- AlGeTe3 (space group R-3): r2SCAN+D4 computed energy gap 1.43 eV
- L12 Ru3Nb, (211) slab: r2SCAN surface energy γ 2.81 J/m^2
- distorted infinite-layer FeCaO2: r2SCAN crystallographic density D_x 4.26 g/cm³, E_hull (compound itself excluded from the hull) 75 meV atom⁻¹, E_coh per atom 5.39 eV per atom
- NiMnSi2 (space group P2_1/m): r2SCAN formation enthalpy -0.31 eV per atom
- ScIn3O6 (space group R3): r2SCAN+rVV10 formation enthalpy -2.38 eV per atom
- Zn2TeSe (space group R3m): Boltzmann equation in r2SCAN+rVV10 relative coherence contribution to the lattice thermal conductivity at 300 K (BTE, r2SCAN) 1.00 %, ratio of largest to smallest principal lattice thermal conductivity at 300 K from the phonon Boltzmann equation at the r²SCAN level 1.07, minimum principal component of κ_ph(300 K) from the BTE at the r²SCAN level 11.51 W/mK, mean ratio of phonon line width to phonon frequency at 300 K (DFT-BTE, r2SCAN) 1.10 %, r²SCAN+rVV10 κ_l,avg at T = 300 K 12.0 W/mK
- Ag2BaO2 (space group I4_1/amd): HSE06 computed minimum direct band gap 3.09 eV, crystallographic density D_x 6.78 g/cm³, E_hull (compound itself excluded from the hull) 14 meV atom⁻¹
- GaCo4AgSe8 (space group F-43m): r2SCAN net magnetic moment μ 0.00 μB per atom